Calculated properties

| formula | symmetry | case | theory | remark | result | lab value |
|---|---|---|---|---|---|---|
| rock-salt zirconium nitride | Fm-3m, #225 | spin-orbit: if heavy | phonons alone in r²SCAN, at 300 K | - | intrinsic (phonon-limited) resistivity ρ at room temperature 14.45 uOhm cm; electronic mean free path ℓ at room temperature from r²SCAN, with any spin–orbit coupling correction included 4.8 nm | resistivity = 21.1 μΩ cm (298 K) |
| CsCl-type RhZn | - | spin-orbit: if heavy | phonons alone in r²SCAN, at 300 K | - | intrinsic (phonon-limited) resistivity ρ at room temperature 4.70 uOhm cm; electronic mean free path ℓ at room temperature from r²SCAN, with any spin–orbit coupling correction included 17.2 nm | - |
| Nb3C2 | R-3m, #166 | spin-orbit: if heavy | phonons alone in r²SCAN, at 300 K | - | intrinsic (phonon-limited) resistivity ρ at room temperature 17.07 uOhm cm; electron mean free path at room temperature 7.6 nm | - |
| Pt3Cu4Ag | Pmmm, #47 | spin-orbit: if heavy | the Boltzmann equation for a metal (on r²SCAN's electron-phonon coupling, with PBEsol's spin-orbit correction) | - | intrinsic (phonon-limited) resistivity ρ at room temperature 9.46 uOhm cm; ρ_ph(300 K) along the best-conducting direction (r2SCAN, SOC-corrected where applicable) 8.11 uOhm cm; ratio of worst-direction to best-direction resistivity in r2SCAN, after any SOC correction 1.29; electronic mean free path ℓ at room temperature from r²SCAN, with any spin–orbit coupling correction included 13.3 nm; Drude relaxation time at room temperature (r2SCAN, with any spin-orbit correction) 19.2 fs; r2SCAN square-wire resistivity ρ (w = 8 nm, T = 300 K, any SOC correction included) 18.6 uOhm cm | - |
| InZr4Te8 | P-3m1, #164 | spin-orbit: if heavy | the Boltzmann equation for a metal (on r²SCAN's electron-phonon coupling, with PBEsol's spin-orbit correction) | - | intrinsic (phonon-limited) resistivity ρ at room temperature 135.19 uOhm cm; ρ_ph(300 K) along the best-conducting direction (r2SCAN, SOC-corrected where applicable) 94.68 uOhm cm; ratio of worst-direction to best-direction resistivity in r2SCAN, after any SOC correction 9.87; electronic mean free path ℓ at room temperature from r²SCAN, with any spin–orbit coupling correction included 3.8 nm; Drude relaxation time at room temperature (r2SCAN, with any spin-orbit correction) 10.0 fs; r2SCAN square-wire resistivity ρ (w = 8 nm, T = 300 K, any SOC correction included) 125.9 uOhm cm | - |
| SrHgAl | Pnma, #62 | spin-orbit: if heavy | the Boltzmann equation for a metal (on r²SCAN's electron-phonon coupling, with PBEsol's spin-orbit correction) | - | intrinsic (phonon-limited) resistivity ρ at room temperature 67.13 uOhm cm; ρ_ph(300 K) along the best-conducting direction (r2SCAN, SOC-corrected where applicable) 43.20 uOhm cm; ratio of worst-direction to best-direction resistivity in r2SCAN, after any SOC correction 2.93; electron mean free path at room temperature 4.0 nm; Drude relaxation time at room temperature (r2SCAN, with any spin-orbit correction) 7.6 fs; r2SCAN square-wire resistivity ρ (w = 8 nm, T = 300 K, any SOC correction included) 56.1 uOhm cm | - |
| LaYPd4 | F-43m, #216 | spin-orbit: if heavy | phonons alone in r²SCAN, at 300 K | - | intrinsic (phonon-limited) resistivity ρ at room temperature 59.12 uOhm cm; electronic mean free path ℓ at room temperature from r²SCAN, with any spin–orbit coupling correction included 5.6 nm | - |
| Li3MgZn | R3m, #160 | spin-orbit: if heavy | phonons alone in r²SCAN, at 300 K | - | intrinsic (phonon-limited) resistivity ρ at room temperature 14.61 uOhm cm; electronic mean free path ℓ at room temperature from r²SCAN, with any spin–orbit coupling correction included 8.1 nm | - |
| La4N3F | Pm-3m, #221 | spin-orbit: if heavy | phonons alone in r²SCAN, at 300 K | - | intrinsic (phonon-limited) resistivity ρ at room temperature 39.57 uOhm cm; electronic mean free path ℓ at room temperature from r²SCAN, with any spin–orbit coupling correction included 4.4 nm | - |
| LiAgGa | P-6m2, #187 | spin-orbit: if heavy | phonons alone in r²SCAN, at 300 K | - | intrinsic (phonon-limited) resistivity ρ at room temperature 14.63 uOhm cm; electronic mean free path ℓ at room temperature from r²SCAN, with any spin–orbit coupling correction included 8.4 nm | - |
| B2 FeCo | Pm-3m | - | phonons alone in PBEsol, with the spins held in order, at 300 K | - | intrinsic (phonon-limited) resistivity ρ at room temperature 2.37 uOhm cm; electron MFP for e-ph scattering ℓ_e-ph(300 K) 60.9 nm | FeCo (phase not stated): resistivity = 7 μΩ cm (298 K, V-free equiatomic alloy) |
| MnCoGa | P-3m1, #164 | - | phonons alone in PBEsol, with the spins held in order, at 300 K | relaxed again into space group P3m1 | intrinsic (phonon-limited) resistivity ρ at room temperature 212.75 uOhm cm; electron MFP for e-ph scattering ℓ_e-ph(300 K) 1.2 nm | - |
| ZrTiC | Imma, #74 | spin-orbit: if heavy | phonons alone in r²SCAN, at 300 K | - | intrinsic (phonon-limited) resistivity ρ at room temperature 46.76 uOhm cm; electronic mean free path ℓ at room temperature from r²SCAN, with any spin–orbit coupling correction included 8.3 nm | - |
| Sc4AsSe3 | R-3m | spin-orbit: if heavy | phonons alone in r²SCAN, at 300 K | - | intrinsic (phonon-limited) resistivity ρ at room temperature 42.08 uOhm cm; electronic mean free path ℓ at room temperature from r²SCAN, with any spin–orbit coupling correction included 4.0 nm | - |
| ScTaC | R-3m, #166 | spin-orbit: if heavy | the Boltzmann equation for a metal (on r²SCAN's electron-phonon coupling, with PBEsol's spin-orbit correction) | - | intrinsic (phonon-limited) resistivity ρ at room temperature 26.94 uOhm cm; ρ_ph(300 K) along the best-conducting direction (r2SCAN, SOC-corrected where applicable) 18.99 uOhm cm; ratio of worst-direction to best-direction resistivity in r2SCAN, after any SOC correction 8.74; electronic mean free path ℓ at room temperature from r²SCAN, with any spin–orbit coupling correction included 7.6 nm; Drude relaxation time at room temperature (r2SCAN, with any spin-orbit correction) 16.2 fs; r2SCAN square-wire resistivity ρ (w = 8 nm, T = 300 K, any SOC correction included) 31.2 uOhm cm | - |
| MgMnPd6 | I4mm, #107 | - | phonons alone in PBEsol, with the spins held in order, at 300 K | - | intrinsic (phonon-limited) resistivity ρ at room temperature 18.67 uOhm cm | - |
| Fe3Ni4H | I4mm | - | phonons alone in PBEsol, with the spins held in order, at 300 K | - | intrinsic (phonon-limited) resistivity ρ at room temperature 4.26 uOhm cm; electron MFP for e-ph scattering ℓ_e-ph(300 K) 37.73 nm | - |
| MgTi3N4 | Pm-3m, #221 | spin-orbit: if heavy | phonons alone in r²SCAN, at 300 K | - | intrinsic (phonon-limited) resistivity ρ at room temperature 20.44 uOhm cm; electronic mean free path ℓ at room temperature from r²SCAN, with any spin–orbit coupling correction included 5.6 nm | - |
| Y2NiZnSi2 | P-6m2 | spin-orbit: if heavy | phonons alone in r²SCAN, at 300 K | - | intrinsic (phonon-limited) resistivity ρ at room temperature 47.24 uOhm cm; electronic mean free path ℓ at room temperature from r²SCAN, with any spin–orbit coupling correction included 4.0 nm | - |
| DyNi2Ga | Pna2_1, #33 | spin-orbit: if heavy | phonons alone in r²SCAN, at 300 K | - | intrinsic (phonon-limited) resistivity ρ at room temperature 101.35 uOhm cm; electronic mean free path ℓ at room temperature from r²SCAN, with any spin–orbit coupling correction included 2.5 nm | - |
| Heusler Co2ZrSn | Fm-3m | - | phonons alone in PBEsol, with the spins held in order, at 300 K | - | intrinsic (phonon-limited) resistivity ρ at room temperature 29.82 uOhm cm; electron MFP for e-ph scattering ℓ_e-ph(300 K) 11.9 nm | - |
| Sc3PtCu2 | P-3m1, #164 | spin-orbit: if heavy | the Boltzmann equation for a metal (on r²SCAN's electron-phonon coupling, with PBEsol's spin-orbit correction) | - | intrinsic (phonon-limited) resistivity ρ at room temperature 28.50 uOhm cm; ρ_ph(300 K) along the best-conducting direction (r2SCAN, SOC-corrected where applicable) 27.96 uOhm cm; ratio of worst-direction to best-direction resistivity in r2SCAN, after any SOC correction 1.06; electronic mean free path ℓ at room temperature from r²SCAN, with any spin–orbit coupling correction included 5.7 nm; Drude relaxation time at room temperature (r2SCAN, with any spin-orbit correction) 10.9 fs; r2SCAN square-wire resistivity ρ (w = 8 nm, T = 300 K, any SOC correction included) 47.3 uOhm cm | - |